Calculated properties

According to DFT-HSE06, N on O's site near the interface of amorphous SiO2 on amorphous InGaZnO4 (3.0 Å into the amorphous InGaZnO4 from interface 1, at a site bonded to 1 Ga + 1 In + 2 Zn) (remark: one site in one model) has a net spin magnetic moment in charge state 0 of 1 Bohr magnetons, a shortest interatomic distance from the N atom to a bonded neighbour, Ga, charge state 0 of 1.909 Å, a net atomic charge on the N atom from IAO population analysis, charge state 0 of -0.84 e and a max. Hirshfeld spin per atom (N, q = 0) of 0.79 Bohr magnetons.
At the DFT-HSE06 level, substitutional C on the Si site near the interface of SiO2 on the polar faces of 4H-SiC, model 3 (5.8 Å from interface 1 toward the 4H-SiC bulk, Si face (0001) of 4H-SiC in contact with SiO2, C-coordinated site, CN = 4) (remark: one site in one model) shows a net spin magnetic moment in charge state 0 of 0.00 Bohr magnetons, a shortest bond length of the C atom, to C, charge state 0 of 1.635 Å and a net atomic charge on the C atom from IAO population analysis, charge state 0 of 0.09 e.